We ran GGA-PBEsol on FeSi-type PtAl (+0.8% biaxial strain in the (111) plane) (remark: without LO-TO splitting) and found that its top zone-centre optical mode is 343 cm-1.